First-principles data

SnLi8GeO8 in Amm2, #38 by PBEsol -> directionally averaged hole effective mass (harmonic mean) 1.498 m_e, median optical transition energy 9.077 eV
C4H6O2 in P21/c, #14, at 3 GPa by r²SCAN+D3(BJ) -> directionally averaged hole effective mass (harmonic mean) 3.308 m_e
C5H8NO3PS in P21/c, #14 by LDA (remark: doubtful) -> directionally averaged hole effective mass (harmonic mean) 4.693 m_e
Sn3CdMg2O6 in Cm, #8 by r²SCAN+D3(BJ) -> directionally averaged hole effective mass (harmonic mean) 0.824 m_e
C4H6I2N2Zn in Cmcm, #63, at 2 GPa by GLLB-SC (remark: doubtful) -> directionally averaged hole effective mass (harmonic mean) 0.835 m_e
Mg2P2O7 in P21/c, #14 by MS1 -> directionally averaged hole effective mass (harmonic mean) 3.124 m_e
C2H6Br5SeTa in Cmc21, #36 by rVV10 -> directionally averaged hole effective mass (harmonic mean) 2.064 m_e
Nb2BaO6 in Pmma, #51, -1.6% equibiaxial strain in (010) by PBEsol -> directionally averaged hole effective mass (harmonic mean) 1.894 m_e, E_strained − E_unstrained 7.707 meV atom⁻¹, avg. in-plane stress (+ = tension) -5.288 GPa